formula; space group; system; theory; remark; calculated VBM–CBM gap [eV]; observed
AsS2; C2/m; +2% uniaxial strain along [010]; vdW-DF-C09; -; 0.74; -
NiWO4; P2/c; +2% biaxial strain in the (010) plane, other dimensions held; HSE; -; 3.46; unstrained NiWO4 (wolframite, P2/c): band gap = 2.97 eV
In2Si2O7; Fd-3m; at 5 GPa; r²SCAN; -; 2.80; -
GaSF; Amm2; -; HSE06+D3; -; 3.42; -
BaScRhO6; P-31c, no. 163; -2% biaxial strain in the (0001) plane; GGA-PBEsol; -; 0.00; -
Hf2FeIn; P4/mmm, no. 123; -; HSE; -; 0.00; -
PbCO3; Pmmn; at 8 GPa; revPBE0; -; 5.72; PbCO3 (Pnma) at ambient pressure: band gap = 4.4 eV
KSbI4; C2/m, no. 12; -; PBEsol+D3; -; 1.42; -
LaY3Hf4O14; R-3m, no. 166; -1.5% biaxial strain in the (0001) plane; TPSSh; -; 4.59; -
Ba3GeAlSn2; Imm2, no. 44; -4.5% uniaxial strain along [100]; HISS; -; 0.00; -
SnPbGe4Si10; Amm2, no. 38; +0.75% biaxial strain in the (010) plane; GLLB-SC; -; 0.63; -
ordered In0.4Ga0.6P0.8Sb0.2; Cm, no. 8; -; r2SCAN0; -; 2.31; -
ordered YSc0.5Al0.5N2; Cmmm, no. 65; -; GGA-PBEsol; -; 0.30; -
La6InSn2; P-62m, no. 189; -; HSE; -; 0.00; -
Mg3La3NiPd2; P-62m; -1% biaxial strain in the (10-10) plane; HSE; -; 0.00; -
EuZnIn; Imm2; +1.6% biaxial strain in the (001) plane, other dimensions held; HSE; -; 0.00; -
C4H12F4O2Se2Sn2; P-1, no. 2; +2.4% uniaxial strain along [100]; HSE06+D3; -; 4.73; -
Sc2Al3BN6; R3, no. 146; +1% biaxial strain in the (0001) plane; SOGGA; -; 2.96; -
PtPd3; Cmmm, no. 65; -; WC; -; 0.00; -
AgAl3; P63/mmc; on the lattice of RuAl3; LDA; -; 0.00; -
SiBi4Te7; P-3m1, no. 164; at 8 GPa; r2SCAN+rVV10; doubtful: the gap is so narrow that the bands may be crossed or inverted; 0.06; -
Y3PSb2; P-3m1, no. 164; +1.5% biaxial strain in the (0001) plane, other dimensions held; LAK; -; 0.00; -
SrMgYTaO6; F-43m, no. 216; on the lattice of BaMgYTaO6; HSE; -; 4.60; -
Ga2AlPTe3; Cm, no. 8; on the lattice of Ga2AlPSe3; r²SCAN; doubtful: the gap is so narrow that the bands may be crossed or inverted; 0.05; -